According to r²SCAN, trigonal LiCrVF6 (P312) has a magnetic moment of 0.7 μ_B/atom. According to r²SCAN, monoclinic Tl4U3O11 (C2/m) has a magnetic moment of 0.0 μ_B/atom. According to r2SCAN+D4, monoclinic C4N4Se (C2/c) has a magnetic moment of 0.0 μ_B/atom. At the r²SCAN level, tetragonal PdIn2Te4 (I4/m) shows a magnetic moment of 0.0 μ_B/atom. According to r²SCAN, La5Cu4As4O4Cl2 (I4/mmm) has a magnetic moment of 0.0 μ_B/atom. According to r2SCAN+rVV10, monoclinic Rb2Pb2Se3 (C2/c) has a magnetic moment of 0.0 μ_B/atom. According to r2SCAN+rVV10, tetragonal PrBi2O4I (P4/mmm) (remark: 4f moments left out) has a magnetic moment of 0.0 μ_B/atom. At the PBE level, orthorhombic Mo6Sb11Te3 (Imm2) shows a magnetic moment of 0.0 μ_B/atom. According to r²SCAN, NaCaSbO4 (P2/m) has a magnetic moment of 0.0 μ_B/atom. According to r²SCAN, PmAu2Bi (Fm-3m) (remark: 4f moments left out) has a magnetic moment of 0.0 μ_B/atom. At the r2SCAN+rVV10 level, Ag2WSe4 (I-42m) shows a magnetic moment of 0.0 μ_B/atom. At the HSEsol level, cubic Rb2CuSbBr6 (Fm-3m) shows a magnetic moment of 0.0 μ_B/atom. According to r²SCAN, tetragonal BaPd2Sn2 (P4/nmm) has a magnetic moment of 0.0 μ_B/atom. At the r²SCAN level, orthorhombic GdNiSn (Pnma) shows a magnetic moment of 0.0 μ_B/atom. At the r²SCAN level, orthorhombic SrNi2Si (Pmmn) shows a magnetic moment of 0.0 μ_B/atom. According to HSE06, monoclinic Rb2TlLuF6 (P21) has a magnetic moment of 0.0 μ_B/atom. According to r²SCAN, cubic Ag2CrO4 (Fd-3m) has a magnetic moment of 0.0 μ_B/atom. At the r²SCAN level, monoclinic Lu2CuPS2 (C2) shows a magnetic moment of 0.0 μ_B/atom. At the r²SCAN level, trigonal KGd(SeO4)2 (P-3m1) shows a magnetic moment of 0.6 μ_B/atom. At the HSE06 level, triclinic CsTl2GaF6 (P-1) shows a magnetic moment of 0.0 μ_B/atom. At the r2SCAN+rVV10 level, trigonal Rb2La(N3)Te2 (P-3m1) shows a magnetic moment of 0.0 μ_B/atom. According to PBE+D3, monoclinic (SCl2)(SCl3)2(SO4) (C2) has a magnetic moment of 0.0 μ_B/atom. According to r²SCAN, tetragonal Li3Mn2NiAs3 (P4/nmm) has a magnetic moment of 0.0 μ_B/atom. At the r²SCAN level, tetragonal ScNiGa5 (P4/mmm) shows a magnetic moment of 0.0 μ_B/atom.